Q: What does r²SCAN give for scandium(III) sulfide (C2/c)?
A: The root mean square displacement (RMSD) of Sc along the crystallographic a axis at 298 K is 0.089 Å, the square root of the b-axis mean-square displacement of Sc at 298 K is 0.085 Å, the r.m.s. amplitude of thermal vibration of Sc along the c-axis at T = 298 K is 0.084 Å, the root mean square displacement (RMSD) of S along the crystallographic a axis at 298 K is 0.087 Å, the square root of the b-axis mean-square displacement of S at 298 K is 0.090 Å and the r.m.s. amplitude of thermal vibration of S along the c-axis at T = 298 K is 0.084 Å.

Q: What does r²SCAN give for double perovskite Ca₂NbO₆Sc?
A: The average on-site force constant of Ca is 120 N/m, the average on-site force constant of Sc is 259 N/m, the average on-site force constant of Nb is 456 N/m and the average on-site force constant of O is 185 N/m.

Task: estimate the r²SCAN result for bismuth niobate (P1̄).
Answer: highest lattice vibrational frequency 888 cm⁻¹, mean vibrational frequency 325 cm⁻¹, TD derived from the average phonon frequency 624 K, largest phonon band gap 0 cm⁻¹, zero-point vibrational energy (ZPVE) 60.5 meV atom⁻¹ and constant-volume specific heat capacity at 298 K 0.324 kJ/(kg K)

Task: estimate the r2SCAN + SOC result for electrons in InPPd₅ (P4/mmm) (remark: The undoped crystal's own electrons and holes change the coefficient by 10 μV/K or more up to 10²¹ per cm³ at 300 K, up to 10²¹ at 600 K and up to 10²¹ at 900 K, and the second set's often at heavier doping and lower temperature too. Those values hang on the overlap, and on giving electrons and holes the same relaxation time. r2SCAN can close a real gap).
Answer: S (900 K, doping 1e+18 cm⁻³) -5 μV K⁻¹, S (900 K, doping 1e+19 cm⁻³) -5 μV K⁻¹, S (900 K, doping 1e+20 cm⁻³) -5 μV K⁻¹ and S (900 K, doping 1e+21 cm⁻³) -10 μV K⁻¹

Task: estimate the r2SCAN+rVV10 and r2SCAN result for AgBaBiTe₃ (P2₁/m).
Answer: ν of the strongest IR band 90 cm⁻¹, integrated IR intensity (strongest peak) 397 km/mol, IR intensity summed over all modes 1387 km/mol and highest polar longitudinal optical phonon frequency 144 cm⁻¹

Q: What does PBEsol + SOC give for bcc tungsten?
A: The superconducting transition temperature for μ* = 0.10 is 0.00 K and the superconducting transition temperature for μ* = 0.16 is 0.00 K.

Q: What does r²SCAN give for Zr2FeNiSb2 (I-42d)?
A: The constant-volume specific heat capacity at 298 K is 0.258 kJ/(kg K).

Task: estimate the r²SCAN result for CuIrS₄Si (Imma) (at 600 K).
Answer: a-axis lattice thermal conductivity of a single 100 nm grain 4.4 W/m-K, κL along b in a single 100 nm grain 4.7 W/m-K and c-axis lattice thermal conductivity of a single 100 nm grain 3.9 W/m-K

Q: What does r²SCAN give for TlBiP2S6 (P21) (remark: signs depend on the cell's orientation)?
A: The r22 Pockels coefficient is 23.1 pm/V, the r61 Pockels coefficient is 8.31 pm/V, the r12 Pockels coefficient is 7.97 pm/V, the r52 Pockels coefficient is -4.92 pm/V, the r41 Pockels coefficient is -2.81 pm/V and the r63 Pockels coefficient is -1.50 pm/V.

Task: estimate the r²SCAN result for Y3CuSiSe7 (P63).
Answer: Raman shift Δν̃ of the most intense peak 226 cm⁻¹, area percentage of the strongest Raman peak 36, Raman efficiency (strongest line) 1200 ×10⁻⁹ per cm per sr, total Raman scattering efficiency S 3300 ×10⁻⁹ per cm per sr and average electronic dielectric constant 7.97

Task: estimate the r2SCAN + SOC result for holes in C₄IrSc₃ (C2/m) (remark: The undoped crystal's own electrons and holes change the coefficient by 10 μV/K or more up to 10²¹ per cm³ at 300 K, up to 10²¹ at 600 K and up to 10²¹ at 900 K, and the second set's often at heavier doping and lower temperature too. Those values hang on the overlap, and on giving electrons and holes the same relaxation time. r2SCAN can close a real gap).
Answer: S (300 K, doping 1e+18 cm⁻³) 26 μV K⁻¹, S (300 K, doping 1e+19 cm⁻³) 26 μV K⁻¹, S (300 K, doping 1e+20 cm⁻³) 27 μV K⁻¹ and S (300 K, doping 1e+21 cm⁻³) 29 μV K⁻¹

Q: What does r2SCAN+U give for the Ni 2p3/2 core level of strontium nickelate (P6₃mc)?
A: The BE relative to the VBM is 857.75 eV.

Task: estimate the HSE result for the O 1s core level of dysprosium oxide (Ia3̄).
Answer: BE relative to the VBM 525.99 eV

Task: estimate the PBEsol + SOC result for Mo₃W (R3̄m).
Answer: ρ (I ∥ a) at 300 K 5.7 μΩ·cm and resistivity ρc at T = 300 K 5.6 μΩ·cm

Task: estimate the r2SCAN+rVV10 result for GeS₂Sn (Pmc2₁).
Answer: average phonon frequency of the Sn atoms 92 cm⁻¹, average phonon frequency of the Ge atoms 133 cm⁻¹ and average phonon frequency of the S atoms 214 cm⁻¹

Q: What does r²SCAN give for In₃S₄ (Fd3̄m)?
A: The average phonon frequency of the In atoms is 104 cm⁻¹ and the average phonon frequency of the S atoms is 198 cm⁻¹.

Task: estimate the r2SCAN+U result for 6H-F₃NiTl.
Answer: Tl RMS displacement per axis at 0 K 0.041 Å, Ni RMS displacement per axis at 0 K 0.040 Å and F RMS displacement per axis at 0 K 0.066 Å

Q: What does r²SCAN give for samarium fluoride (Pnma) (at 600 K)?
A: The force from third-order IFCs as % of that from second-order IFCs at classical thermal displacements is 23, the four-phonon percentage of the total scattering rate of heat-carrying phonons is 8 and the coherence contribution to lattice thermal conductivity in percent is 21.

Q: What does r²SCAN give for CaLaO₆SbSr (Pc)?
A: The root mean square displacement (RMSD) of La along the crystallographic a axis at 298 K is 0.076 Å, the square root of the b-axis mean-square displacement of La at 298 K is 0.075 Å, the r.m.s. amplitude of thermal vibration of La along the c-axis at T = 298 K is 0.075 Å, the root mean square displacement (RMSD) of Sb along the crystallographic a axis at 298 K is 0.056 Å, the square root of the b-axis mean-square displacement of Sb at 298 K is 0.056 Å and the r.m.s. amplitude of thermal vibration of Sb along the c-axis at T = 298 K is 0.055 Å.

Q: What does HSE06 + SOC give for electrons in Sr2CaBi2 (P-3m1)?
A: The max. power factor/τ (T = 300 K) is 3.7 ×10¹⁰ W/(m K² s), the max. power factor/τ (T = 600 K) is 12 ×10¹⁰ W/(m K² s) and the max. power factor/τ (T = 900 K) is 24 ×10¹⁰ W/(m K² s).

Task: estimate the r²SCAN result for trigonal lithium potassium sulfate.
Answer: average phonon frequency of the K atoms 117 cm⁻¹, average phonon frequency of the Li atoms 429 cm⁻¹, average phonon frequency of the S atoms 685 cm⁻¹ and average phonon frequency of the O atoms 491 cm⁻¹

Task: estimate the r²SCAN result for Ca3B2N4 (Pnnm) (at 300 K).
Answer: ω at 50% κph accumulation 64 cm⁻¹ and ω at 90% κph accumulation 291 cm⁻¹

Q: What does r²SCAN give for Cu₂GeS₂Te₂Zn (C2)?
A: The average on-site force constant of Cu is 67 N/m, the average on-site force constant of Zn is 85 N/m, the average on-site force constant of Ge is 177 N/m, the average on-site force constant of Te is 132 N/m and the average on-site force constant of S is 139 N/m.

Q: What does r²SCAN give for O₄Se₃Sm₄ (Amm2) (at 300 K)?
A: The a-axis lattice thermal conductivity of a single 100 nm grain is 4.0 W/m-K, the κL along b in a single 100 nm grain is 5.3 W/m-K and the c-axis lattice thermal conductivity of a single 100 nm grain is 1.6 W/m-K.